Computed values

amorphous SiO2 with 4.1 OH/nm², bis(diethylamino)silane adsorbed, 1.45 nm² cell, gas at 10 Pa by transition-state theory on HSE06-D3(BJ)//r2SCAN+rVV10 (remark: not checked against measurements; one patch of a glass that a learned potential made; the reference surface relaxed to a lower form; the slab has a lower form) → log10 of the fractional coverage of physisorbed or chemisorbed intact molecules in equilibrium with the gas at 250 °C, not counting reactions -4.1
a-Si3N4 with 4.3 NH2/nm² and 4.3 NH/nm², diethyl disulfide adsorbed, 1.16 nm² cell, gas at 10 Pa by transition-state theory on HSE06-D3(BJ)//r2SCAN+rVV10 (remark: not checked against measurements; one patch of a glass that a learned potential made; the slab has a lower form) → log10 of the fractional coverage of physisorbed or chemisorbed intact molecules in equilibrium with the gas at 250 °C, not counting reactions -5.2
bare Ru(0001), trimethylaluminium adsorbed on a full inhibitor layer of acetic acid (bound by AcOH → C2H3O2* + ½ H2; 7.6 per nm²), 1.57 nm² cell, gas at 10 Pa by transition-state theory on optB88-vdW//r2SCAN+rVV10 (remark: not checked against measurements; the inhibitors move aside, over an unknown barrier; with estimated vibrations) → log10 of the fractional coverage of physisorbed or chemisorbed intact molecules in equilibrium with the gas at 250 °C, not counting reactions -6.4
amorphous Al2O3 with 7.2 OH/nm², H2 adsorbed on a full inhibitor layer of bis(dimethylamino)dimethylsilane (bound by SiMe2(NMe2)2 + H* → SiC4H12N* + C2H7N; 1.8 per nm²), 1.11 nm² cell, gas at 10 Pa by transition-state theory on rev-vdW-DF2//r2SCAN+rVV10 (remark: r2SCAN+rVV10 missed its lab check on layers' densities and losses; one patch of a glass that a learned potential made; the slab has a lower form) → log10 of the fractional coverage of physisorbed or chemisorbed intact molecules in equilibrium with the gas at 250 °C, not counting reactions -9.2
W (110), bare, Mo(CO)6 adsorbed on a full inhibitor layer of benzenethiol (bound by PhSH → C6H5* + S* + ½ H2; 2.0 per nm²), 1.48 nm² cell, gas at 10 Pa by transition-state theory on optB88-vdW//r2SCAN+rVV10 (remark: not checked against measurements; with estimated vibrations) → log10 of the fractional coverage of physisorbed or chemisorbed intact molecules in equilibrium with the gas at 250 °C, not counting reactions -9.0
bare TiN(100), MoOCl4 adsorbed on a full inhibitor layer of pyridine (bound by pyridine → C5H4N* + ½ H2; 4.5 per nm²), less one molecule per cell,, 1.78 nm² cell, gas at 10 Pa by transition-state theory on rev-vdW-DF2//r2SCAN+rVV10 (remark: not checked against measurements; with estimated vibrations) → log10 of the fractional coverage of physisorbed or chemisorbed intact molecules in equilibrium with the gas at 400 °C, not counting reactions 0.0